{"formula": "Pb₂MgSnTe₄", "sg": "R3m, No. 160", "case": "under biaxial strain of +2% in the (112̄0) plane", "xc": "mBJ", "theoretical smallest direct gap [eV]": 1.122}
{"formula": "HfTiSi", "sg": "P4/nmm, No. 129", "case": "[110] axis strained uniaxially by +1.6%", "xc": "DFT-HSE06", "remark": "without LO-TO splitting", "top zone-centre optical mode [cm⁻¹]": 363}
{"formula": "Ba₂HfZrSi₂O₁₀", "sg": "P1̄, No. 2", "xc": "DFT-r2SCAN", "remark": "doubtful: the cell and its end members may not have kept one structure", "mixing energy relative to BaHfSiO₅ and BaZrSiO₅ in the C2/c structure [meV/atom]": -8.839}
{"formula": "NaSr₂InBr₆", "sg": "R3, No. 146", "xc": "DFT-PBEsol", "c33 [GPa]": 22.14, "c44 [GPa]": 7.28, "polycrystalline Poisson's ratio ν (Hill average)": 0.378, "longitudinal sound velocity vl (polycrystalline) [km s⁻¹]": 2.675, "transverse sound velocity vt of the polycrystalline aggregate [km s⁻¹]": 1.185, "elastic-constant Debye temperature TD [K]": 121.2}